compound; system; functional; remark; result
bare non-crystalline InGaZnO4; "surface Ga atom (bonded to 4 O, and to N of the adsorbate; 1.7 Å below the adsorbate-free surface's top heavy atom) beside intact adsorbed HfCp(NMe2)3, areal coverage of 0.86 per square nanometer"; HSE06 ΔSCF on r2SCAN+rVV10 geometries; "its lab check passed, but had no case like this; one small patch, and a learned potential made the glass"; XPS chemical shift of Ga 2p3/2 from the substrate component -0.19 eV
bare β-Ga2O3(010); "surface Ga atom (bonded to 3 O, and to N of the adsorbate; 0.1 Å below the adsorbate-free surface's top heavy atom) beside the adsorbed product of the step SiMe3(NMe2) → SiMe3* + NMe2*, coverage 0.73 per nm²"; HSE06 ΔSCF on r2SCAN+rVV10 geometries; "its lab check passed, but had no case like this; the surface is metastable, as it has a lower form; the product may have lower forms"; XPS chemical shift of Ga 2p3/2 from the substrate component -0.29 eV
clean (10-10)-oriented GaN surface; "surface Ga atom (bonded to 3 N, and to O of the adsorbate; level with the adsorbate-free surface's top heavy atom) beside intact adsorbed acetic acid, areal coverage of 1.01 per square nanometer"; HSE06 ΔSCF on r2SCAN+rVV10 geometries; "its lab check passed, but had no case like this; at best metastable, as a reacted form is lower"; XPS chemical shift of Ga 2p3/2 from the substrate component 0.39 eV
alpha-quartz SiO2(0001) bearing 9.7 geminal silanol groups per square nanometer; Ga atom (bonded to 3 C, and to O of the surface) of intact adsorbed GaMe3, areal coverage of 0.70 per square nanometer; HSE06 ΔSCF on r2SCAN+rVV10 geometries; not checked against measurements; Ga 2p3/2 core-level shift (CLS) from gallium coordinated to 3 C in an isolated GaMe3 molecule -1.16 eV